DFT results

1. ordered K₂.₅Na₀.₅P (space group P3m1): SevenNet-0 (machine-learned potential) enthalpy of formation -0.24 eV/atom
2. Sr₃Ca₄ (space group I4/mmm): DFT-r2SCAN enthalpy of formation 0.02 eV/atom
3. Ga₁₂Sn₃Sb₆TeS₂ (space group Fmm2): DFT-PBEsol enthalpy of formation -0.12 eV/atom
4. Ti₄SnPN₂ (space group P-6m2): DFT-PBEsol enthalpy of formation -1.41 eV/atom
5. V₄WRu (space group Cmmm): r²SCAN-L (remark: doubtful: it includes the strain energy of another functional's geometry) enthalpy of formation -0.23 eV/atom
6. Sc₃Hf₃MnSe₂ (space group P-62m): DFT-PBEsol enthalpy of formation -0.74 eV/atom
7. wulfenite (PbMoO₄): DFT-r2SCAN enthalpy of formation -2.02 eV/atom; vs experiment: formation enthalpy = -1051.9 kJ/mol, or -1.817 eV/atom (wulfenite, 298.15 K)
8. ordered Cu₂CdSn₀.₅Si₀.₅SSe₃ (space group Cm): DFT-PBEsol enthalpy of formation -0.38 eV/atom
9. Ti2Sn3SSe9 (space group Cm), sheet, 1 layer: DFT (LDA) (remark: doubtful: it includes the strain energy of another functional's geometry) enthalpy of formation -0.53 eV/atom
10. MoNiB2 (space group P21/m): DFT (LDA) (remark: doubtful: it includes the strain energy of another functional's geometry) enthalpy of formation -0.44 eV/atom
11. Hf₂Ti₂C₃N (space group R-3m): DFT-HSE06 (remark: doubtful: it includes the strain energy of another functional's geometry) enthalpy of formation -1.20 eV/atom
12. Hf₂ZrC₃ (space group I4/mmm): DFT-PBEsol enthalpy of formation -0.98 eV/atom
13. Ga5AlN5As (space group P3): DFT (LDA) (remark: doubtful: it includes the strain energy of another functional's geometry) enthalpy of formation -0.66 eV/atom
14. Cs₂RhF₄Cl₂ (space group I4/mmm): DFT-PBEsol enthalpy of formation -1.92 eV/atom
15. IrRh2Co4 (space group C2/m): DFT-r2SCAN (remark: doubtful: it includes the strain energy of another functional's geometry) enthalpy of formation 0.04 eV/atom
16. Co₂Ga₂Ge (space group P-3m1): DFT-HSE06 (remark: doubtful: it includes the strain energy of another functional's geometry) enthalpy of formation -0.03 eV/atom
17. ordered Cs₀.₅K₀.₅PbBr₃ (space group Amm2): DFT (LDA) (remark: doubtful: it includes the strain energy of another functional's geometry) enthalpy of formation -1.51 eV/atom
18. Sc₂W₂C₃ (space group C2/m): WC (remark: doubtful: it includes the strain energy of another functional's geometry) enthalpy of formation -0.51 eV/atom
19. Al₈P₅BiAs₂ (space group Pm): MACE-MPA-0 (machine-learned potential) enthalpy of formation -0.46 eV/atom
20. Cs₂AgNbS₄ (space group Fddd): DFT-r2SCAN enthalpy of formation -1.26 eV/atom
21. Mn3Si2 (space group R-3m): PET-OMat-S (machine-learned potential) enthalpy of formation -0.27 eV/atom
22. CuC₄NH₃I (space group P-1): DFT (LDA) (remark: doubtful: it includes the strain energy of another functional's geometry) enthalpy of formation -0.11 eV/atom
23. Ir₇NiSn₂Ge₂ (space group Cm): DFT (LDA) (remark: doubtful: it includes the strain energy of another functional's geometry) enthalpy of formation 0.00 eV/atom
24. MgPb₃Sn₂Se₆ (space group P3m1): DFT-HSE06 enthalpy of formation -0.65 eV/atom